gaseous Ta(NtBu)(NMe2), name: (tert-butylimido)(dimethylamido)tantalum
functional: binary-encounter-Bethe (BEB) theory on G0W0 levels//ωB97X-D3(BJ)
remark: not checked against measurements
electron-impact ionization rate coefficient (Maxwellian electrons, kT = 2 eV): 2.9e-15 m³/s
electron-impact ionization rate coefficient (Maxwellian electrons, kT = 3 eV): 1.3e-14 m³/s
electron-impact ionization rate coefficient (Maxwellian electrons, kT = 5 eV): 5.9e-14 m³/s
electron-impact ionization rate coefficient (Maxwellian electrons, kT = 10 eV): 2.4e-13 m³/s